Computed values

Task: estimate the r²SCAN result for Sn2TaTi5 (P-4m2).
Answer: electronic density of states at the Fermi level N(E_F) 1.00 per eV per atom

Q: What does r²SCAN give for W3Al4Ge2 (C2)?
A: The electronic density of states at the Fermi level N(E_F) is 0.28 per eV per atom.